Simulation summary

compound  space group  theory  result
Sr2Zn17  R-3m, No. 166  r2SCAN meta-GGA  wavelength (dip in reflectance) 700 nm; reflectance (dip in reflectance) 67 %
Ga2YZn  Cmcm, No. 63  r2SCAN meta-GGA  formation energy -0.52 eV/atom